First-principles data

Compound & Symmetry & Case & Method & Remark & Surface energy γ [J/m^2] \\
\hline
AlTaO4 & C2/m & (100) surface, 11.6 Å film & SevenNet-0 (machine-learned potential) & - & 1.33 \\
ZrTiO4 & I-4m2 & (100) surface, 3.9 Å film & PBEsol & - & 0.67 \\
SrCaTe₂ & P4/mmm & (110)-oriented surface, 16.2 Å slab & LDA & doubtful: it includes the strain energy of another functional's geometry & 0.39 \\
NiCuSb₂ & P3̄m1 & (101̄0)-oriented surface, 14.0 Å slab & r2SCAN & - & 0.73 \\
RuSeTe & Pmn2₁ & (100)-oriented surface, 3.9 Å slab & optB86b-vdW & doubtful: it includes the strain energy of another functional's geometry & 1.09 \\
galena (PbS) & Fm-3m & (001) surface, 18.0 Å film & PBE & - & 0.16 \\
PbSnSeTe & R3m & (11-20) surface, 6.6 Å film & PBE & doubtful: it includes the strain energy of another functional's geometry & 0.34 \\
YSc2InN4 & I-4m2 & (100) surface, 11.6 Å film & RPBE & doubtful: it includes the strain energy of another functional's geometry & 0.78 \\